Simulation summary

[r2SCAN] vanadium manganese germanide V2Mn3Ge in Immm, orthorhombic: shear modulus = 74 GPa, Young's modulus = 181 GPa
[r2SCAN+U] lutetium copper oxide LuCuO3 in Pnma, orthorhombic, (111) surface plane: surface energy = 1.5 J/m²
[r2SCAN+rVV10] copper tin oxide Cu3SnO5 in P1, triclinic: formation energy = -1.0 eV per atom
[r2SCAN+U] Br3 Cl3 Cr2 in R32, rhombohedral: formation energy = -1.1 eV per atom
[r2SCAN] niobium silicide Nb6Si in C2/m, monoclinic: volume = 18 Å³ per atom
[r2SCAN] manganese scandium nitride MnScN2 in P3m1, trigonal (remark: the magnetic order is undecided): net magnetic moment = 0.0 μB per atom
[r2SCANh] calcium copper fluoride CaCuF4 in I4/mcm, tetragonal: band gap by r2SCANh = 4.21 eV, excess of the least direct gap over the band gap by r2SCANh = 0.05 eV
[r2SCAN] Hf2Mn4Ga3C3 in Cmcm: largest atomic moment = 2.41 μB, magnetisation = 0.00 T, size of the spin polarisation at Fermi level = 0.00 %, lead of parallel spins over the best other order = -22 meV per magnetic atom
[r2SCAN+U] Ni1 O4 Te1 in P-42_1m, tetragonal: density = 6.33 g/cm³, energy above competing phases = 22 meV/atom
[r2SCAN+rVV10] C in Fd-3m: net magnetic moment = 0.0 μB per atom
[r2SCAN] LaMg2Pt in Cmcm, no spin: volume = 23 Å³ per atom
[r2SCAN+rVV10] bismuth zinc zirconium oxide Bi2ZnZrO6 in Cmc2_1, orthorhombic: calculated least direct gap = 2.72 eV